First-principles data

| Crystal | Case | Functional | Remark | Result |
|---|---|---|---|---|
| hydroxylated monoclinic HfO2(001), with 7.6 bridging OH per nm² | Cl atom (in Cl5Si2; bonded to Si, and to Hf of the surface) of the adsorbed product of the step O-H* + Si2Cl6 → O-Si(SiCl3)Cl2* + HCl (SiCl3 = trichlorosilyl), coverage 0.95 per nm² | HSE06 ΔSCF on r²SCAN+rVV10 geometries | its lab check passed, but had no case like this; the product may have lower forms | core-level Cl 2p3/2 binding energy (from the vacuum level of the adsorbate-free surface, calibrated to one measured line) 204.67 eV |
| clean wurtzite ZnO(10$\bar{1}$0) | Cl atom (bonded to 2 Zn of the surface) of reacted HCl (split into Cl (on Zn) and H (on O)), areal coverage of 0.75 per square nanometer | HSE06 ΔSCF on r²SCAN+rVV10 geometries | its lab check passed, but had no case like this; other products may be lower | core-level Cl 2p3/2 binding energy (from the vacuum level of the adsorbate-free surface, calibrated to one measured line) 203.74 eV |
| (001)-oriented anatase TiO$_2$ after surface hydroxylation (4.7 × 10¹⁴ terminal OH groups/cm²) | Cl atom (in Cl3Zr; bonded to Zr; accepting an H bond from O; one of 3 alike) of the adsorbed product of the step O-H* + ZrCl4 → O-ZrCl3* + HCl, areal coverage of 0.78 per square nanometer | r²SCAN ΔSCF on r²SCAN+rVV10 geometries | its lab check passed, but had no case like this; the real surface's full reconstruction is left out; the product may have lower forms | core-level Cl 2p3/2 binding energy (from the vacuum level of the adsorbate-free surface, calibrated to one measured line) 204.12 eV |
| fluorinated α-Al$_2$O$_3$(1$\bar{1}$02) (8.2 nm⁻² terminal F, 8.2 nm⁻² bridging F) | Cl atom (bonded to Al of the surface) of reacted HfCl4 (split into Cl3Hf (on F) and Cl (on Al)), areal coverage of 0.82 per square nanometer | HSE06 ΔSCF on r²SCAN+rVV10 geometries | its lab check passed, but had no case like this; the surface is metastable, as it has a lower form; other products may be lower | core-level Cl 2p3/2 binding energy (from the vacuum level of the adsorbate-free surface, calibrated to one measured line) 207.88 eV |
| β-Si3N4(0001) with 6.0 NH2 and 6.0 NH per nm² | Cl atom (in Cl3H5HfN3Ti; bonded to Ti; one of 2 alike) of the adsorbed product of the step Hf-N-H* + TiCl4 → Hf-N-TiCl3* + HCl (earlier: HfCl4 binds at N-H and loses Cl as HCl, then NH3 replaces the grafted group's Cl with NH2, releasing HCl (three times)), coverage 0.67 per nm² | r²SCAN ΔSCF on r²SCAN+rVV10 geometries | its lab check passed, but had no case like this; the product may have lower forms | core-level Cl 2p3/2 binding energy (from the vacuum level of the adsorbate-free surface, calibrated to one measured line) 201.73 eV |
| hydroxylated (010) surface of β-Ga$_2$O$_3$ with OH densities of 5.8 nm⁻² (terminal) and 5.8 nm⁻² (bridging) | Cl atom (in AlCl2; bonded to Al) of the adsorbed product of the step O-H* + AlCl3 → O-AlCl2* + HCl, areal coverage of 0.73 per square nanometer | HSE06 ΔSCF on r²SCAN+rVV10 geometries | its lab check passed, but had no case like this; the product may have lower forms | core-level Cl 2p3/2 binding energy (from the vacuum level of the adsorbate-free surface, calibrated to one measured line) 203.35 eV |
| hydroxylated α-cristobalite SiO$_2$(101) (single silanols, 4.9 OH/nm²) | Cl atom (in Cl2H2O2V; bonded to V; accepting an H bond from O) of the adsorbed product of the step O-VOCl2* + H2O → O-VCl2(OH)2* (earlier: VOCl3 binds at O-H and loses Cl as HCl), areal coverage of 0.61 per square nanometer | r²SCAN ΔSCF on r²SCAN+rVV10 geometries | its lab check passed, but had no case like this; the product may have lower forms | core-level Cl 2p3/2 binding energy (from the vacuum level of the adsorbate-free surface, calibrated to one measured line) 204.14 eV |
| bare Ir(111) surface | Cl atom (bonded to Ir of the surface; one of 4 alike) of intact adsorbed SnCl4, areal coverage of 0.98 per square nanometer | RPBE ΔSCF on r²SCAN+rVV10 geometries | its lab check passed, but had no case like this; partly dissociated, with a bond stretched by over 18%; at best metastable, as a reacted form is lower | core-level Cl 2p3/2 binding energy (from the Fermi level, calibrated to one measured line) 197.59 eV |
| (2×2)-O/Ru(0001) (0.25 ML, hcp hollow) | Cl atom (bonded to W, and to 2 Ru of the surface) of intact adsorbed WOCl4, areal coverage of 0.99 per square nanometer | PBEsol ΔSCF on r²SCAN+rVV10 geometries | its lab check passed, but had no case like this; at best metastable, as a reacted form is lower | core-level Cl 2p3/2 binding energy (from the Fermi level, calibrated to one measured line) 199.05 eV |
| hydrogen-passivated Si$_{0.5}$Ge$_{0.5}$(100)-2×1 surface (one H on each dimer atom) | Cl atom (bonded to Ta; Cl-Ta 2.34 Å; one of 4 alike) of intact adsorbed TaCl5, areal coverage of 0.82 per square nanometer | HSE06 ΔSCF on r²SCAN+rVV10 geometries | its lab check passed, but had no case like this; one random arrangement of the alloy | core-level Cl 2p3/2 binding energy (from the vacuum level of the adsorbate-free surface, calibrated to one measured line) 203.66 eV |
| clean, distorted cubic TaN(100) surface | Cl atom (in Cl2In; bonded to In, and to Ta of the surface; one of 2 alike) of reacted InCl3 (split into Cl2In (on Ta) and Cl (on Ta)), areal coverage of 0.65 per square nanometer | RPBE ΔSCF on r²SCAN+rVV10 geometries | its lab check passed, but had no case like this; the thin slab distorts; the surface is metastable, as it has a lower form; the slab is probably too thin, so it may be 0.4 eV off; other products may be lower | core-level Cl 2p3/2 binding energy (from the Fermi level, calibrated to one measured line) 198.75 eV |
| bare monoclinic-phase ZrO$_2$ ($\bar{1}$11) substrate | Cl atom (in Cl2P; bonded to P, and to Zr of the surface; one of 2 alike) of reacted PCl3 (split into Cl2P (on O and Zr) and Cl (on Zr)), areal coverage of 0.75 per square nanometer | HSE06 ΔSCF on r²SCAN+rVV10 geometries | its lab check passed, but had no case like this; other products may be lower | core-level Cl 2p3/2 binding energy (from the vacuum level of the adsorbate-free surface, calibrated to one measured line) 204.73 eV |